Calculated properties

crystal, case, method, remark, result
reaction of F⁻(aq) with the silicon nitride model cage Si4(NH)6 that breaks the Si–N bond of Si(NH2)-NH at one corner (remaining corners terminated with H), "with 3 extra explicit water molecules and 1 M etchant, via an associative route", PBE0-D3(BJ)/SMD//B3LYP-D4, this method missed its lab check, Gibbs free energy of the product complex relative to the separated reactants at 25 °C -22.3 kJ mol⁻¹
a-InGaZnO4 (cooling rate 3 K/ps), "O atom (bonded to 1 In and 3 Zn; 2.66 Å from the defect) at an O vacancy holding one H (charge -1; as H on metal; the missing O was bonded to 1 In, 1 Ga and 1 Zn; nearest metals In at 1.7 Å, Ga at 1.8 Å, Zn at 2.1 Å, Zn at 2.8 Å and Ga at 3.1 Å)", HSE06 on r²SCAN geometries, "such values missed their lab check; a learned potential made the glass; metals trap two of the electrons, and in HSE06 such forms are almost never as stable as charge +1", ¹⁷O quadrupole coupling constant (C_Q) -3.05 MHz
OH-terminated amorphous TiO2 (4.1 OH nm⁻²), "full inhibitor layer of butylphosphonic acid (bound by BuPO3H2 + OH* → PC4H10O3* + H2O), 1.46 nm² supercell, coverage of 3.4 molecules/nm²", r²SCAN+rVV10, one patch of a glass that a learned potential made; some protons have moved, "average O-Ti bond length to the surface 2.09 Å; mean Bader charge summed over the atoms of a molecule's largest adsorbed fragment -0.64 e; Δμz of the cell relative to the uninhibited surface, with z along the outward normal and positive meaning positive end outward 0.60 e Å"
gas-phase abstraction Al(CH3CH(CH3)O)(CH3)2 + CH3 → Al(CH3C(CH3)O)(CH3)2 + CH4, -, ωB97M-V//ωB97X-D3(BJ), this method missed its lab check on activation energies, activation enthalpy at 298 K relative to the separated reactants on the doublet surface 29.4 kJ mol⁻¹
Mo cluster of 4 atoms on β-Si3N4(10-10) carrying 4.5 NH2/nm² and 4.5 NH/nm², "lowest-energy structure found, unreacted with the surface", rev-vdW-DF2, the same calculation in r2SCAN+rVV10 missed its lab check; may include a change of the surface itself; rests on an intact structure that is metastable against reacting with the surface, "−E_form per atom of the adsorbed cluster, relative to isolated adatoms (positive = stable) 3.06 eV; excess energy per atom relative to the bulk metal 2.96 eV; Eb/n relative to isolated gas-phase atoms (positive = bound) 3.80 eV; E_frag (2 + 2 atoms, fragments adsorbed) 2.85 eV"
"a rearranged form of amorphous SiO2 with OH, after adsorbing 1.4 HCl per nm²", 1.45 nm² cell, r²SCAN+rVV10, "a rebuilt layer, which a real surface needn't reach; one patch of a glass that a learned potential made", highest occupied energy level in the top half of the slab with respect to vacuum -8.54 eV; LUMO level of the upper half of the slab relative to vacuum -2.21 eV
"V_O defect in amorphous In-Ga-Zn oxide, In/Ga/Zn = 4/2/3", "model 4 (168 atoms/cell), Fermi level at EC, reservoir ½O2", HSE06, a learned potential made the glass; not checked against measurements, "combined formation (lowest) and long-range migration energy, E_f + Eb, in the +2 charge state 3.20 eV"
c-boron nitride, Ru(B) center, r²SCAN with HSE06 band edges, -, ZPL position for hole capture by a center of charge 0 3.53 eV; reorganization energy for hole capture by the q = 0 defect 0.61 eV; average phonon energy for hole capture in charge state 0 112 meV; lower bound on the Huang–Rhys factor S for hole capture in charge state 0 5.5; classical hole capture barrier (q = 0) 3.48 eV; FWHM at 300 K of the luminescence from hole capture by a centre of charge 0 0.62 eV
amorphous Al2O3 with 7.2 F per nm², "reaction Al* + 3 F* + 2 C2H6(g) → Al vacancy + AlF(C2H5)2(g) + 2 HF(g) at a top Al atom (originally bonded to 2 O and 2 F), 1.11 nm² cell", RPBE//r²SCAN+rVV10, "r2SCAN+rVV10 missed its lab check on which materials etch; one patch of a glass that a learned potential made; the surface is metastable, as it has a lower form", net reaction energy per atom removed 5.55 eV
gas-phase dissociative ionization e⁻ + Ta(NtBu)Br2 → TaBr2 + NtBu⁺ (rearranged) + 2 e⁻, -, r²SCAN-D4//ωB97X-D3(BJ), not checked against measurements; a ground state's spin is unsure, thermochemical reaction threshold ΔE(0 K) 12.02 eV
SiO2-covered Si(110), Si atom (bonded to 4 O at 1.61 to 1.63 Å; 4.9 Å from the defect's centre; 5.0 Å into the amorphous SiO2 from the interface) at a Si dangling bond (backed by three O) (charge 0; spin moment 1 μB; 4.3 Å into the amorphous SiO2 from the interface) in a stack, HSE06 ΔSCF, atoms' shifts narrowly missed their lab check; one small model of the interface; the mean of any spin-split line; the frozen core made Si's shifts 12% too large in test molecules, "ΔBE (Si 2p, same atom, with defect minus without) 0.00 eV"
O on N's site in a stack of monoclinic HfO2(010) between TiN(001) electrodes with 3.7 more O per nm², "located in the electrode at a distance of 4.2 Å from interface #1, CN = 6 (Ti), areal concentration 9.4×10¹³ cm⁻²", r²SCAN, one site in one model, "nearest-neighbor distance of the O atom, to Ti 2.17 Å; net Bader charge of the O atom -1.47 e"
Ruddlesden-Popper Sr5Ti4O13, "stress-free, space group Ccc2, the ideal Ruddlesden-Popper cell's axes a ≤ b", PBEsol, "the same calculation in r2SCAN+rVV10 missed its lab check; functionals disagree on whether it's polar; the soft mode is very sensitive to the pseudopotentials; the cell is polar, so this may be a frozen ferroelectric's response", soft-mode frequency (E ∥ a) 27 cm⁻¹; soft-mode frequency along the b axis 27 cm⁻¹; soft TO mode frequency for E ∥ c 169 cm⁻¹; proportion of the ionic dielectric response along a arising from the soft phonon 0.68; fraction of the b-axis ionic permittivity due to the soft mode 0.68; fraction of the c-axis ionic permittivity due to the soft mode 0.20
Si(111) with one F on each top Si atom, "etch step (*Si)3Si• + HBr(g) → (*Si)3SiBr + H(g) (the dangling bond taking Br from HBr), surface unit cell of 1.15 nm²", RPBE//r²SCAN+rVV10, r2SCAN+rVV10 missed its lab check on barriers; semilocal DFT tends to lower or remove radicals' barriers, "activation energy Ea, referenced to the adsorbed state 0.74 eV; transition-state energy vs. reactants at infinite separation 0.76 eV; reverse barrier from the adsorbed products 0.08 eV; overall energy barrier, desorption included (largest energy rise from any state to any later state) 0.76 eV"
melonite (nickel ditelluride), structure optimized with r2SCAN, LAK, "without dispersion, so weakly bound layers or chains may lie too far apart", ballistic conductance per unit area across the (0001) plane 0.493 ×10¹⁵ S/m²; ballistic conductance per unit area across the (10-10) plane 0.471 ×10¹⁵ S/m²; ballistic conductance per unit area across the (11-20) plane 0.483 ×10¹⁵ S/m²; ballistic conductance per unit area across the (10-11) plane 0.468 ×10¹⁵ S/m²
Si interstitial within a freestanding 2H-WSe2 monolayer, -, r²SCAN+rVV10 + spin-orbit coupling, the same atoms are lower as another defect; such values missed their lab check, charge-state transition level (+/0) referenced to the VBM -0.24 eV; charge-state transition level (+/0) under the CBM 1.65 eV; charge-state transition energy E(+1/0) on the absolute vacuum scale -5.33 eV; charge-state transition level (0/-) referenced to the VBM 1.79 eV; charge-state transition level (0/-) under the CBM -0.38 eV; charge-state transition energy E(0/-1) on the absolute vacuum scale -3.30 eV